Simulation summary

Q: What does r²SCAN give for rhombohedral Mg2PtCu3 (R-3m)?
A: The interband contribution to ε2 at 0.5 eV is 94, the interband contribution to ε2 at 0.75 eV is 92, the interband contribution to ε2 at 1 eV is 47, the interband contribution to ε2 at 1.25 eV is 37, the interband contribution to ε2 at 1.5 eV is 26 and the interband contribution to ε2 at 2 eV is 11.

Task: estimate the r2SCAN+rVV10 result for KNa2In3I6 (C2/m).
Answer: closest Na–I contact distance 3.18 angstrom, closest In–I contact distance 3.32 angstrom and closest K–I contact distance 3.40 angstrom

Task: estimate the r2SCAN+U+rVV10 result for KVBr3 (P63/mmc).
Answer: energy separation to the next valence band of the same spin 0.00 eV

Task: estimate the r²SCAN result for MAX-phase Hf2GeC.
Answer: number of electrons in occupied 5d states per Hf atom 3.0, number of electrons in occupied 4s states per Ge atom 1.4, mean energy of the filled germanium 4s states measured from the Fermi level -8.86 eV, number of electrons in occupied 4p states per Ge atom 2.8, mean energy of the filled germanium 4p states measured from the Fermi level -3.05 eV and number of electrons in occupied 2p states per C atom 3.3

Task: estimate the r2SCAN+rVV10 result for monoclinic Y6Sn2AsTe3 (C2/m).
Answer: resistivity–mean free path product along the worst axis 47.1 ×10⁻¹⁶ Ω m²

Task: estimate the r²SCAN result for HfFe4B (P6/mmm).
Answer: orbital-resolved DOS at EF for Hf 5d (eV⁻¹ per Hf atom) 0.49, orbital-resolved DOS at EF for Fe 3d (eV⁻¹ per Fe atom) 0.49 and orbital-resolved DOS at EF for B 2p (eV⁻¹ per B atom) 0.19

Task: estimate the r²SCAN result for cubic TiCo4Rh (F-43m).
Answer: orbital-resolved DOS at EF for Ti 3d (eV⁻¹ per Ti atom) 0.84, orbital-resolved DOS at EF for Co 3d (eV⁻¹ per Co atom) 0.64 and orbital-resolved DOS at EF for Rh 4d (eV⁻¹ per Rh atom) 0.38

Task: estimate the r2SCAN+rVV10 result for triclinic Ag5InCl12 (P-1).
Answer: mean Bader basin volume V_Bader of Ag 17.4 Å³, mean Bader basin volume V_Bader of In 13.5 Å³ and mean Bader basin volume V_Bader of Cl 27.7 Å³